Formula & Space group & Case & Theory & Mean transverse strain [%] \\
\hline
chalcopyrite silver gallium selenide & - & uniaxial strain ∥ [110]: +2.4% & HSE06 & -0.843 \\
tetragonal AgO$_2$Sr & P4/mmm & uniaxial strain ∥ [001]: +1.6% & r2SCAN & -0.112 \\
CaWO4 & I41/a & +2% uniaxial strain along [001] & r2SCAN & -0.419 \\
LiSr2AgO4 & P4/mmm & +1.5% uniaxial strain along [001] & HSE06 & -0.149 \\
trigonal Al$_3$Cu$_2$ & P-3m1 & uniaxial strain ∥ [11-20]: +2% & r2SCAN & -0.489 \\
tetragonal AsNi$_5$Si & P4/mmm & uniaxial strain ∥ [001]: -0.5% & r2SCAN & 0.217 \\
tetragonal SiS2 & I-42d & +1.5% uniaxial strain along [110] & r2SCAN & -0.343 \\
trigonal HfS$_4$Sn & P3m1 & uniaxial strain ∥ [1-100]: +4.5% & HSE06+D3 & -0.895 \\